A gain peak (mostly the O-H stretch of OH bonded to Si) in the infrared difference spectrum (after less before, reacting groups only, field normal to the surface, 20 cm-1 line width) of the step O-HfBr3* + NH3 → O-HfBr2(NH2)* + HBr (earlier: HfBr4 binds at O-H and loses Br as HBr) on (101)-oriented alpha-cristobalite SiO$_{2}$ with 4.9 Q3 Si-OH surface sites per nm² (cell area 1.6 nm²) was studied in r²SCAN+rVV10 (remark: not checked against measurements; the product may have lower forms), where its increase in infrared intensity per cell (equivalent single line of the same height) equals 7.3 km/mol. A gain peak (mostly the antisymmetric stretch of H bonded to Ge and Si) in the infrared difference spectrum (after less before, reacting groups only, field normal to the surface, 20 cm-1 line width) of the step Ge2H6(g) → Ge2H5* + H* (at the two atoms of one dimer (bare Ge and bare Ge)) on bare Si(001)-2×1 (cell area 2.4 nm²) was studied in r²SCAN+rVV10 (remark: not checked against measurements; the product may have lower forms), where its increase in infrared intensity per cell (equivalent single line of the same height) equals 140 km/mol. A gain peak (mostly the C-C stretch of CH bonded to two C and Ru; the highest in wavenumber of 3 such) in the infrared difference spectrum (after less before, reacting groups only, field normal to the surface, 20 cm-1 line width) of the step RuCp2 → C10H9Ru* + H* (RuCp2 dissociates at a C-H bond of a ring) on bare Ru(0001) (1.0 nm² cell) was studied in r²SCAN+rVV10 (remark: not checked against measurements; the product may have lower forms), where its increase in infrared intensity per cell (equivalent single line of the same height) equals 1.2 km/mol. Within r²SCAN+rVV10, a gain peak (mostly the C-O stretch of CO bonded to Ru) in the infrared difference spectrum (after less before, reacting groups only, field normal to the surface, 20 cm-1 line width) of the step Ru(dmbd)(CO)3 → Ru(dmbd)(CO)2* + CO (dmbd = 2,3-dimethylbutadiene) on hydroxylated α-Al2O3(0001), with 15.3 bridging OH per nm² (1.4 nm² cell) (remark: not checked against measurements; the product may have lower forms) is found to have an increase in infrared intensity per cell (equivalent single line of the same height) of 3.0 km/mol.